Calculated properties

compound	symmetry	system	experimental value	method	remark	result
(1 1 0)-oriented Ta2MoGa surface	P4/mmm	9.4 Å film	-	r2SCAN meta-GGA	-	E_vac − E_F 4.95 eV
Zr3TiAu4In8	I4/mmm	-	-	SOGGA	-	volume per atom 19.5 A^3/atom
Ru2CuAl6	C2/m	-	-	MACE-MPA-0 (machine-learned potential)	-	G_H 59.65 GPa; Young's modulus (Voigt–Reuss–Hill average) 156.9 GPa; isotropic Poisson ratio (VRH) 0.315; longitudinal acoustic velocity (polycrystalline average) 6.231 km s⁻¹; polycrystalline transverse sound velocity 3.237 km s⁻¹; Debye temperature from elastic constants 449.0 K
Na2Ga2GeSe6	Fdd2	In substituting for Ge, 1 in 4	-	HLE16	doubtful	net magnetic moment of the simulation cell (spin only) 1.001 μ_B
CuGaSnSe4	I-4	-	CuGaSnSe4 (tetragonal): band gap 1.42 eV	optPBE-vdW	-	calculated maximum gap around the Fermi energy 0.291 eV; calculated energy separation between the highest filled and lowest empty states 0.291 eV
NbAu2	P6/mmm	cadmium at the niobium position (CdNb), 1 in 9	-	optB88-vdW	-	mean density of states in a window of roughly ±0.4 eV centred on E_F 0.422 states/eV per atom
HfTi2Se6	P-31m	isolated sheet, 2 layers	-	GAM	-	mean density of states in a window of roughly ±0.2 eV centred on E_F 0.256 states/eV per atom
Y2CSe	R-3m	-	-	DFT (PBEsol)	-	mean density of states in a window of roughly ±0.4 eV centred on E_F 0.137 states/eV per atom; G_H 72.29 GPa; Young's modulus (Voigt–Reuss–Hill average) 176.1 GPa; elastic stiffness coefficient c11 198.2 GPa; elastic stiffness coefficient c12 56.33 GPa; elastic stiffness coefficient c13 58.21 GPa